TiNbCo<sub>2</sub>Cu (space group Pmc2<sub>1</sub>, orthorhombic) / DFT (PBEsol) (remark: doubtful: the cell and its end members may not have kept one structure) / alloy formation enthalpy from the P4/mbm parent compounds Ti<sub>2</sub>Co<sub>2</sub>Cu and Nb<sub>2</sub>Co<sub>2</sub>Cu: 4.554 meV per atom